Calculated properties

PET-OMat-S (machine-learned potential) run on ScYCS (P63mc, no. 186) finished: lowest ω_opt(Γ) (< 0 if imaginary) = 74.70 cm⁻¹
MACE-MPA-0 (machine-learned potential) run on PtRhSi (F-43m, no. 216), neutral Pt on the Rh site (Pt_Rh), relative to the pure elements, supercell of 48 atoms finished: defect formation enthalpy ΔHf = 0.23 eV
r²SCAN run on SnHf3N2 (P63/mmc, no. 194), neutral missing Hf atom (V_Hf) (3-fold site), calculated in a cell of 36 atoms finished: density of states within about 0.4 eV of the Fermi energy = 0.330 states/eV per atom
r²SCAN+D3(BJ)-ATM run on In5AlP5Sb (P3m1), neutral Al vacancy, 48-atom cell, from the pure elements finished: defect formation enthalpy ΔHf = 4.10 eV